Simulation summary

Task: estimate the MS2 result for V3Ir5 [Amm2] (remark: doubtful: it includes the strain energy of another functional's geometry).
Answer: ΔE_f -0.50 eV per atom